Simulation summary

crystal	space group	system	functional	remark	result
Cu2PbTe3	Imm2	-	PBEsol+D3(BJ)	-	average DOS within approximately ±0.2 eV of the Fermi level 0.576 states/eV per atom
BaLa₃Pd	Pm3̄m	on the lattice of BaSr3Pd	WC	-	average DOS within approximately ±0.2 eV of the Fermi level 2.338 states/eV per atom
Ca₂Rh₃As	R3̄m	-0.5% biaxial strain in the (0001) plane	PBEsol	-	average DOS within approximately ±0.2 eV of the Fermi level 0.522 states/eV per atom; ΔE vs. the undeformed cell 0.592 meV atom⁻¹; mean in-plane stress σ_∥ (positive = tensile) -1.169 GPa
In₄PAs₃	P4̄m2	-	r²SCAN	without LO-TO splitting	highest phonon wavenumber at q = 0 (without LO–TO splitting) 306 cm-1